First-principles data

DFT-r2SCAN gives ScRhAl5 intermetallic (P4/mmm) an electron occupation of the 3d subshell per scandium atom of 2.2, a mean energy of the filled scandium 3d states measured from the Fermi level of -2.15 eV, an electron occupation of the 4d subshell per rhodium atom of 8.5, a mean energy of the filled rhodium 4d states measured from the Fermi level of -3.59 eV, an electron occupation of the 3p subshell per aluminum atom of 2.1 and a mean energy of the filled aluminum 3p states measured from the Fermi level of -3.64 eV.

r2SCAN+rVV10 gives Ga2SbP (P-4m2) an incompressibility of 69 GPa.

DFT-r2SCAN predicts that ScMg2CSb (P4/mmm) has a reflectivity for light of wavelength 450 nm of 49 %, a reflectivity for light of wavelength 550 nm of 46 %, a reflectivity for light of wavelength 633 nm of 44 % and a reflectivity for light of wavelength 650 nm of 44 %.

r2SCAN+rVV10 predicts that CsK2Sn2Br7 (cesium potassium tin bromide) (Imm2) has a distance between the nearest tin and bromine atoms of 2.67 Å, a distance between the nearest potassium and bromine atoms of 3.05 Å and a distance between the nearest cesium and bromine atoms of 3.88 Å.